Simulation summary

1. ZnAl2SnN4 [I-42m], (111) surface: r2SCAN (remark: may be polar) surface energy γ 2.15 J/m^2
2. rhombohedral N16 W4 Y7 Zr1 [R-3m, No. 166], (10-11)-oriented surface: r2SCAN surface energy γ 1.21 J/m^2